DFT results

crystal	symmetry	case	method	remark	result
Hf2RuRh	Fm-3m	(110) surface, 6.8 Å film	GGA-PBEsol	doubtful	average DOS within approximately ±0.2 eV of the Fermi level 0.617 states/eV per atom
Nb3Mo3CoAl	R3	neutral Co vacancy, 32-atom cell	r2SCAN meta-GGA	-	average DOS within approximately ±0.4 eV of the Fermi level 0.862 states/eV per atom; electron spin polarization in an energy window around E_F 7.48 %; total spin moment per cell 6.778 μ_B; max. atomic spin moment m_s 1.707 μ_B
V₃Cr₅	Im3̄m, cubic	neutral vanadium vacancy, 32-atom simulation cell	r2SCAN meta-GGA	-	average DOS within approximately ±0.4 eV of the Fermi level 0.839 states/eV per atom
Sn₆Sb₂TeSe₃	P1̄, triclinic	Cl incorporated on the Se sublattice (site 2 of 2), site fraction 1/9	optB88-vdW	doubtful: it includes the strain energy of another functional's geometry	substitutional energy -1.38 eV
In₂SnBr₂I₂	C2/m, monoclinic	(110)-oriented surface, 12.4 Å thick	GGA-PBEsol	-	ionisation energy 5.38 eV
Cd₅ZnSe₆	P1, triclinic	In incorporated on the Cd sublattice (site 1 of 5), site fraction 1/10	PET-OMAD-S (machine-learned potential)	-	substitutional energy 0.48 eV
Fr₃Cu₃As₂	R3̄m, rhombohedral	Sn incorporated on the As sublattice, site fraction 1/8	HSE06 hybrid DFT	-	calculated energy gap between occupied and unoccupied states 0.528 eV; total spin moment per cell 1 μ_B; max. atomic spin moment m_s 0.152 μ_B
Mn₆Co₅Ga	Cmmm, orthorhombic	(010)-oriented surface, 18.1 Å thick	HSE06 hybrid DFT	-	magnetic moment per atom 2.52 μ_B/atom
Fe3Co2Pd	P4/mmm	(101) surface, 10.4 Å film	r2SCAN meta-GGA	-	average DOS within approximately ±0.2 eV of the Fermi level 0.487 states/eV per atom; electron spin polarization in an energy window around E_F -48.41 %; max. atomic spin moment m_s 3.209 μ_B
Mn₅Co₆Si	Immm, orthorhombic	neutral Si antisite on the Mn site (site 1 of 3), 24-atom simulation cell	HSE06 hybrid DFT	-	average DOS within approximately ±0.4 eV of the Fermi level 0.321 states/eV per atom; electron spin polarization in an energy window around E_F -4.37 %; total spin moment per cell 47.37 μ_B; max. atomic spin moment m_s 3.639 μ_B
A15 Mo3Si	Pm-3n	Al substituting for Mo, 1 in 24	r2SCAN meta-GGA	-	average DOS within approximately ±0.4 eV of the Fermi level 0.464 states/eV per atom
Zr₂AuAl₂	P4/mbm, tetragonal	(100)-oriented surface, 13.1 Å thick	r2SCAN meta-GGA	-	calculated E_gap 0.00 eV
MgCd₂ZnS₄	R3m, rhombohedral	(112̄0)-oriented surface, 6.0 Å thick	r2SCAN meta-GGA	-	ionisation energy 6.24 eV
Mg5Pt6Al	Immm	neutral Pt-on-Mg antisite (site 2 of 3), 24-atom cell	GGA-PBEsol	-	average DOS within approximately ±0.4 eV of the Fermi level 0.256 states/eV per atom
VAu₃	P4/nmm, tetragonal	(100)-oriented surface, 4.7 Å thick	r2SCAN meta-GGA	-	surface formation energy 1.23 J/m2
Cd₇HgSe₈	P3m1, trigonal	neutral Se vacancy (site 1 of 8), 48-site supercell, all Δμ = 0 relative to the elemental phases	HSE06 hybrid DFT	doubtful: it includes the strain energy of another functional's geometry	formation enthalpy 3.17 eV